{"compound": "CeMnCuGe2", "space_group": "I-4m2", "method": "MS-PBEl", "largest spin moment on one atom [μB]": 3.516}
{"compound": "MnFe4Al3", "space_group": "P4/mmm", "system": "+2% uniaxial strain along [001]", "method": "PBEsol+SOC", "remark": "doubtful: the run may have ended in a false, metastable or unconverged electronic or spin state", "density of states within about 0.2 eV of the Fermi level [states/eV per atom]": 1.102}
{"compound": "WS2", "system": "sheet", "method": "WC", "electron affinity [eV]": 3.71}
{"compound": "NaBe4Bi3", "space_group": "#166", "method": "SCAN", "remark": "doubtful: it includes the strain energy of another functional's geometry", "energy of formation [eV/atom]": 0.29}
{"compound": "Hf2Sn3S4Se6", "space_group": "#156", "method": "r²SCAN+rVV10", "remark": "doubtful: it includes the strain energy of another functional's geometry", "energy of formation [eV/atom]": -0.97}
{"compound": "Ir2Ni", "space_group": "#164", "system": "biaxial ε∥ = +1.5%, (11-20) plane", "method": "PBEsol+SOC", "density of states within about 0.2 eV of the Fermi level [states/eV per atom]": 1.394, "mean Fermi velocity [10⁵ m/s]": 3.457}
{"compound": "ZrTi3B2", "space_group": "#2", "method": "DFT (r2SCAN)", "longest distance from Zr to its first shell of neighbours [Å]": 2.540}
{"compound": "AgNa4Cl5", "space_group": "#71", "method": "DFT (r2SCAN)", "bulk modulus [GPa]": 31}
{"compound": "Ca3Sc4O9", "space_group": "#146", "method": "SevenNet-0+D3(BJ) (machine-learned potential)", "shear modulus (Hill average) [GPa]": 58.11, "Young's modulus (Hill average) [GPa]": 153.0, "elastic constant C11 [GPa]": 234.1, "elastic constant C12 [GPa]": 108.3, "elastic constant C13 [GPa]": 73.74, "elastic constant C33 [GPa]": 267.7}
{"compound": "SbS", "space_group": "#164", "system": "biaxial ε∥ = +0.5%, (0001) plane", "method": "r²SCAN+D3(BJ)", "energy relative to the unstrained cell [meV/atom]": 0.363, "mean in-plane stress, positive in tension [GPa]": 0.453}
{"compound": "Mn3AsCl2Br", "space_group": "#6", "system": "(010) plane strained biaxially by -1.5%, remaining dimensions unchanged", "method": "DFT-PBEsol", "calculated band gap [eV]": 0.00}
{"compound": "Pb4SnSe3Te2", "space_group": "#107", "method": "DFT (r2SCAN)", "mean electron mass [m_e]": 0.30}
{"compound": "NaSrHgBi", "space_group": "F-43m", "system": "-4.5% biaxial strain in the (001) plane, other dimensions held", "method": "hybrid DFT (HSE06)", "mean distance to the nearest neighbour [Å]": 3.329, "shortest distance from Hg to its first shell of neighbours [Å]": 3.329, "longest distance from Hg to its first shell of neighbours [Å]": 3.329}
{"compound": "WTa3S8", "space_group": "#187", "method": "r²SCAN+rVV10", "calculated band gap [eV]": 0.00}
{"compound": "Al7PAs2Sb4", "space_group": "#160", "system": "pressure: 4 GPa", "method": "hybrid DFT (HSE06)", "calculated smallest direct gap [eV]": 1.186, "hole mass (harmonic mean over directions) [m_e]": 0.301}
{"compound": "Sr2ZnO2Cl2", "space_group": "#12", "method": "DFT (r2SCAN)", "energy of formation [eV/atom]": -2.55}
{"compound": "Ir3Ga", "space_group": "#225", "method": "PBEsol+SOC", "density of states within about 0.2 eV of the Fermi level [states/eV per atom]": 1.659, "largest spin moment on one atom [μB]": 0.028}
{"compound": "Mo3WTe8", "space_group": "Imm2", "system": "-0.75% biaxial strain in the (010) plane", "method": "rev-vdW-DF2", "remark": "doubtful", "mean electron mass [m_e]": 0.46}
{"compound": "Hf4TiSSe9", "space_group": "#156", "method": "r²SCAN+D3(BJ)-ATM", "calculated band gap [eV]": 0.31}
{"compound": "Ti4Ga3Al", "space_group": "#25", "method": "DFT-PBEsol", "remark": "without LO-TO splitting", "top optical phonon [cm-1]": 400}
{"compound": "SiGeS4", "space_group": "P1", "method": "DFT-PBEsol", "remark": "doubtful", "hole mass (harmonic mean over directions) [m_e]": 1.109}
{"compound": "MgCd2ZnTe4", "space_group": "#25", "method": "PET-OMAD-S (machine-learned potential)", "volume [Å³/atom]": 32.4}
{"compound": "Ta8Co3NiAl12", "space_group": "#166", "system": "pressure: 2.5 GPa", "method": "DFT (r2SCAN)", "density of states within about 0.4 eV of the Fermi level [states/eV per atom]": 0.689}
{"compound": "PuF3 (plutonium trifluoride)", "space_group": "#194", "method": "MACE-MPA-0 (machine-learned potential)", "volume [Å³/atom]": 13.3}